Calculated properties

1. Sc3InN4 [C2/c, No. 15]: PET-MAD-S 1.6+D3(BJ) (machine-learned potential) configurational energy relative to the ordered C2/m structure containing 46% unlike pairs -6.310 meV per atom